First-principles data

## amorphous SiO<sub>2</sub> with 4.1 OH/nm², reaction Mo(CO)6 → Mo(CO)5* + CO at a full inhibitor layer of (dimethylamino)dimethyl(octyl)silane (bound by SiMe2(nOct)(NMe2) + H* → SiC10H23* + C2H7N; 2.8 per nm²), less one molecule per cell,, 1.45 nm² of surface per supercell
r2SCAN+rVV10 results
remark: one patch of a glass that a learned potential made; the reference layer relaxed to a lower form; the slab has a lower form
q<sub>B</sub>(reacting O, TS) from Bader charge analysis: -1.49 e
q<sub>B</sub>(reacting Mo, TS) from Bader charge analysis: 1.46 e
q<sub>B</sub>(reacting C, TS) from Bader charge analysis: 1.16 e